Simulation summary

orthorhombic GaO₇SbY₂ in Imma was studied in DFT (r2SCAN), where its average Y Bader charge equals 2.27 e, its average Ga Bader charge equals 2.02 e, its average Sb Bader charge equals 3.08 e and its average O Bader charge equals -1.38 e.